Calculated properties

## additional O atom in a-Al60Ti40, mean over cells, most stable site half filled in equilibrium with ideal triplet O2 gas
r2SCAN results
remark: not checked against measurements; a learned potential made the glass
common logarithm of the gas pressure p (bar) at 25 °C: -155.8
common logarithm of the gas pressure p (bar) at 100 °C: -122.6
common logarithm of the gas pressure p (bar) at 400 °C: -63.8